Simulation summary

GGA-PBEsol gives the Cr-Al compound CrAl4 (space group Im-3m) a ρ of 2.96 g/cm^3 and a formation energy with respect to competing phases of 149 meV atom⁻¹.